First-principles data

D03 GaFe3, (110) surface plane | r2SCAN | WF 4.7 eV